Simulation summary

## TaCu2 (space group P6/mmm)
r2SCAN+SOC results
density of states within about 0.4 eV of the Fermi level: 0.321 states/eV per atom

## Sn2PtSe6 (space group C2/m), Bi substituting for Se (next to 1 Pt and 2 Sn), 1 in 18
rVV10 results
remark: doubtful: it relaxed to a cell whose proportions differ from the given one's by over 8%
density of states within about 0.4 eV of the Fermi level: 0.308 states/eV per atom

## Nb8Ge (space group Fmmm)
DFT (PBEsol) results
density of states within about 0.4 eV of the Fermi level: 0.989 states/eV per atom

## Hf2Ti2Se7Te, neutral titanium vacancy (next to 5 Se and 1 Te) in a sheet, 36-atom cell
DFT (r2SCAN) results
density of states within about 0.4 eV of the Fermi level: 0.110 states/eV per atom

## LaNbSi3 (space group P63/mmc), neutral niobium vacancy, 30-atom cell
DFT (r2SCAN) results
density of states within about 0.4 eV of the Fermi level: 0.398 states/eV per atom

## Y8P3S4 (space group C2/m), neutral yttrium vacancy (next to 2 P and 3 S), 30-atom cell
DFT (r2SCAN) results
density of states within about 0.4 eV of the Fermi level: 0.337 states/eV per atom

## Nb2CN (space group P-6m2), neutral nitrogen vacancy (site 1 of 2), 48-atom cell
MS1 results
density of states within about 0.4 eV of the Fermi level: 0.461 states/eV per atom

## La6Rh4Pd (space group I-42m), substitutional zinc impurity at the palladium site, 1 in 4
DFT (PBEsol) results
density of states within about 0.4 eV of the Fermi level: 0.678 states/eV per atom